Computed values

PBE run on Sn2GeSi5 (R3m), +1% biaxial strain in the (100) plane finished: calculated bandgap = 0.0 eV
PBE run on NbBiLi2O6 (P4/m) (remark: doubtful: it includes the strain energy of another functional's geometry) finished: formation energy from the elements = -1.7 eV/atom